Formula; Space group; Case; Functional; Remark; Result
δ-ZnCl2(100); -; reaction Zn* + 2 Cl* + 2 NMe3(g) → Zn vacancy + ZnCl2(NMe3)2(g) at a top Zn atom (originally bonded to 4 Cl), 1.82 nm² cell; ωB97M-V//r2SCAN+rVV10; not checked against measurements; overall reaction energy per atom removed 0.33 eV
reactant complex of the gas-phase ligand exchange Ir(C2H4)2Cp + AlCl3 → Ir(C2H4)2Cl + AlCpCl2; -; singlet state; PW6B95-D3(BJ)//ωB97X-D3(BJ); not checked against measurements; enthalpy at 298 K relative to the separated reactants -136.7 kJ/mol
Si₃H₈ adsorbed on I-precovered (6.5 nm⁻²) Si-terminated TaSi₂(101̄2); -; supercell area of 1.53 nm²; r2SCAN+rVV10//rev-vdW-DF2; "the same calculation in rev-vdW-DF2 missed its lab check on clean surfaces; the surface itself rearranges; an adsorbed state may be short-lived; it may split as it lands; the search may have missed a lower arrangement of the layer"; adsorption energy (negative if bound) -0.51 eV
a shorted capacitor of polar (Pca21) HfO2 (001) between Si-ended CoSi2(001) electrodes; -; 8 cation planes thick, fluorite-type CoSi2 strained to fit the film, abrupt single-domain model, polarization counted from cubic fluorite; r2SCAN+rVV10; "not checked against measurements; the electrode is strained by up to 5.6%"; "out-of-plane zero-field polarization of the structure in the film's middle (counted from cubic fluorite) 54.8 μC/cm²; electric displacement field in the film's middle 54.6 μC/cm²; out-of-plane strain in the film's middle (relative to the bulk at the same in-plane lattice) 0.0 %"
Hf₀.₅Zr₀.₅O₂:Sr (Pca2₁, 3.12% cation-site substitution, 1.56% of O sites vacant for charge balance); -; (001) growth plane, +1% biaxial strain, disorder represented by a single quasi-random Zr₁₆Hf₁₅SrO₆₃ supercell; DFT-LDA; not checked against measurements; "lattice constant a 5.259 Å; lattice constant b 5.053 Å; lattice constant c 5.004 Å"
Al3Hf; I4/mmm; Al vacancy, the 4d Al site, D022 structure; PBEsol + defect scattering theory; not checked against measurements; residual resistivity in the dilute limit (averaged over directions) 20.0 μΩ cm per at.%
TiN; Fm3̄m; (7 -1 1) surface, unreconstructed, vicinal to (100), second most stable step-edge termination (PBEsol, mid-range chemical potentials), lowest-coordinated atom 3-fold Ti, deficit of 0.5 N atoms per period relative to bulk plus terraces; LDA on rescaled PBEsol geometries; not checked against measurements; work function 3.45 eV
the reaction CH2CNHCH* → CH2CNHC* + H* on Rh(111); -; -; optB88-vdW//rev-vdW-DF2; not checked against measurements; reaction energy (each species adsorbed separately) 0.27 eV
hydrogenated amorphous silicon nitride (SiN:H) with 20% H (modelled as Si44N62H26); -; reaction Si-N + H2S → Si-SH + H-N of one molecule with one Si-N bond, at one 1.77 Å bond picked as typical, with the attacked Si bonded to 1 H and 3 N, and the leaving N to 3 Si at angles of 106° and 126° to the bond; r2SCAN on r2SCAN+rVV10 geometries; "not checked against measurements; the glass is a bond-switching model"; energy of the molecule beside the bond before it reacts (relative to the free gas and the empty glass) 1.75 eV
Fd-3m germanium host with phosphorus impurities at 3.12% occupancy of the Ge site (1.4×10²¹ cm⁻³); -; non-SOC calculation, ordered array of neutral impurities, host at its undoped r2SCAN lattice constants, conduction band edge defined at L; r²SCAN; not checked against measurements; dopant scattering potential for electrons (rms matrix element times cell volume, between states 1.11 Å⁻¹ apart and 0.03 eV from the band edge) 47 eV Å³
amorphous indium-gallium oxide (3:1 In:Ga); -; "O atom (bonded to 3 In and 1 Ga; 3.78 Å from the defect) at an O vacancy holding two H (charge +2; as one H on metal and a hydroxyl; the missing O was bonded to 3 In; nearest metals In at 1.8 Å, In at 2.2 Å, In at 2.3 Å, In at 3.7 Å and In at 3.7 Å)"; LAK on r2SCAN geometries; "such values missed their lab check; a learned potential made the glass"; quadrupole coupling C_Q of ¹⁷O 2.30 MHz
the gas-phase dissociative ionization e⁻ + SiO(OH)2 → SiO(OH)⁺ + OH + 2 e⁻; -; -; B2GP-PLYP-D3(BJ)//ωB97X-D3(BJ); not checked against measurements; thermochemical threshold energy at 0 K 14.44 eV
bare ruthenium(0001); -; MoCl5 adsorbed, surface cell area 1.01 nm², p = 10 Pa; transition-state theory on optB88-vdW//r2SCAN+rVV10; not checked against measurements; log10 of the equilibrium fractional coverage by the intact molecule, ignoring reactions (250 °C) 0.0
hydroxylated α-cristobalite SiO₂(101) with 4.9 single silanols per nm²; -; reaction O-H* + Y(MeCp)3 → O-Y(MeCp)2* + MeCpH (first ligand exchange), 1.63 nm² supercell; ωB97M-V//r2SCAN+rVV10; r2SCAN+rVV10 missed its lab check on barriers; "activation barrier (from the adsorbed state) 0.78 eV; transition-state energy (relative to the separated reactants) -0.70 eV; reverse barrier (from the adsorbed products) 0.92 eV; overall barrier (largest rise from any state to a later one, desorption included) 0.79 eV"
Ru_Cu in the outermost atomic layer of Cu(110); -; -; rev-vdW-DF2; this method missed its lab check on pure metals; "substitution energy (Ru taken from solid Ru, Cu returned to solid Cu) 2.03 eV; segregation energy (from the like site 3.7 Å deep, negative if this site is favored) 1.10 eV"
the gas-phase reaction [AlMe2(OtBu)]2 → 2 AlMe2(OtBu); -; -; PBE0-D3(BJ); not checked against measurements; "dissociation enthalpy at 298 K 260.6 kJ/mol; reaction entropy at 298 K and 1 bar 252 J/(mol K)"
wz-AlN:Mg,V with 25% Mg and 12.5% V as percentages of all cation sites; -; fully relaxed, single Al₃₀Mg₁₂V₆N₄₈ SQS; r2SCAN+rVV10; the gap is narrow, which makes responses unsure; longitudinal sound speed along c at open circuit 9.19 km/s
gas-phase dissociative electron attachment e⁻ + nHexNH2 → CH3CH2CH2CH2CH2CHNH2 + H⁻; -; parent molecule: hexylamine; CCSD(T)//ωB97X-D3(BJ); not checked against measurements; thermochemical threshold energy at 0 K 3.20 eV
aqueous TiF₃-OTi(OH)₃ + HF reaction (Ti–O cleavage, TiO₂ cluster model); -; 1 M etchant, 3 more waters treated explicitly, bond from the metal to the incoming group forms first; ωB97M-V/SMD//B3LYP-D4; "this method missed its lab check; rough, as its top isn't a saddle; the metal has fewer neighbors than in many solids, so may react far more easily than its film; the metal may hold too few waters; ωB97M-V's barriers on metals are below measured ones; forms with a further bridge, which can be much lower, were left out"; "Gibbs energy barrier at 25 °C (largest rise from the reactants or any minimum reached first) 47.7 kJ/mol; log10 of the Eyring rate per bond in s⁻¹ (25 °C, 1 mol/L of etchant) 4.4"
gaseous Ni(OH)(Me-amd)⁺; -; quartet, cation of: (N,N'-dimethylacetamidinato)(hydroxo)nickel; ωB97X-D3(BJ); a ground state's spin is unsure; zero-point energy 3.894 eV
In₃AlAs₄; P4̄3m; O_As defect, chemically ordered alloy; r2SCAN+rVV10 with HSE06 band edges; this method missed its lab check on levels; "zero phonon line (hole capture at charge -1) 0.69 eV; relaxation energy (hole capture at charge -1) 0.32 eV; mean phonon energy (hole capture at charge -1) 20 meV; classical barrier to nonradiative capture (hole capture at charge -1) 0.10 eV; emission width at 300 K (hole capture at charge -1) 0.31 eV"
amorphous InGaZnO4 (cooled at 270 K/ps); -; Zn atom (bonded to 4 O at 1.91 to 2.00 Å), defect-free, quenched sample 6; r2SCAN with semicore states; "such values missed their lab check; a learned potential made the glass"; quadrupole coupling C_Q of ⁶⁷Zn -22.5 MHz
aqueous reaction between HF and the [Ga(OH)₃(NH₂)]⁻ anion yielding NH₃ and [GaF(OH)₃]⁻; -; 1 M in pure H2O, no dissociation, no explicit solvent waters; ωB97M-V/C-PCM//B3LYP-D4; "checked against only a few measurements; continuum solvation is poor at so high a charge"; Gibbs energy of reaction at 25 °C -107.1 kJ/mol
In-Ga-Zn oxide (amorphous, 3:1:2 metal atomic ratio); -; "In atom (neighbours O at 2.12, 2.17, 2.18, 2.22, 2.29 and 2.56 Å; nearest metal Zn at 3.09 Å; 3.07 Å from the defect) at interstitial H (charge 0; as H on metal; nearest metals In at 2.4 Å, Zn at 2.7 Å, Zn at 2.8 Å, Zn at 3.0 Å and In at 3.1 Å)"; r²SCAN; "a learned potential made the glass; the structure isn't a minimum in HSE06; this form is never the stable one in HSE06"; "net s spin on the atom (in its PAW sphere) -0.001 electrons; net p spin on the atom (in its PAW sphere) -0.001 electrons; net d spin on the atom (in its PAW sphere) 0.000 electrons"